Sc2Al3Ge2 in C2/m
functional: SevenNet-0 (machine-learned potential)
bulk modulus K: 81 GPa

HfSnS2Te2 in P3m1, neutral missing S atom (site 1 of 4), 36 atoms per supercell
functional: HISS
density of states within about 0.4 eV of the Fermi energy: 0.305 states/eV per atom